PBE+D3(BJ) run on HfVS4 (P2/m), two-dimensional crystal, 2 layers finished: density of states within about 0.2 eV of the Fermi energy = 0.457 states/eV per atom, spin polarization near E_F = 91.47 %, maximum spin magnetic moment on a single atom = 1.022 Bohr magnetons
r2SCAN+D4 run on Lu2S3 (0001) (R-3c), 6.0 Å film (remark: doubtful: it includes the strain energy of another functional's geometry) finished: surface energy γ = 1.1 J m-2
r²SCAN run on w-BN (P63mc), (11-20) surface, 3.8 Å film (remark: doubtful: it includes the strain energy of another functional's geometry) finished: surface energy γ = 2.7 J m-2
GGA-PBE run on LaPt2GeSi (100) (P4/nmm), 4.4 Å film finished: density of states within about 0.2 eV of the Fermi energy = 0.748 states/eV per atom
SCAN run on cristobalite-type BPO4 (I-4), Sn substituting for P, 1 in 5 (remark: doubtful: it includes the strain energy of another functional's geometry) finished: substitution energy = 6.7 eV
rev-vdW-DF2 run on β-InGaO3 (001), 11.8 Å film finished: ionisation energy = 6.8 eV
PET-OMat-S (machine-learned potential) run on Pb4SnSe4Te (11-20) (R3m), 4.3 Å film finished: surface energy γ = 0.2 J m-2
HSEsol run on GeSSe (P3m1), V_{S}^0 defect (site 2 of 2), 24-atom cell (remark: doubtful: the moment doesn't fit the electron count, so bands are partly filled on this k-mesh) finished: theoretical energy gap between occupied and unoccupied states = 0.000 eV, net magnetic moment of the simulation cell (spin only) = 0.992 Bohr magnetons, maximum spin magnetic moment on a single atom = 0.106 Bohr magnetons